DFT results

formula  functional  remark  BDE_298 [kJ mol⁻¹]
gas-phase reaction Ti(OMe)3(OSiMe3) → Ti(OMe)3 + OSiMe3  r²SCAN-D4//PBE0-D3(BJ)  not checked against measurements  472.1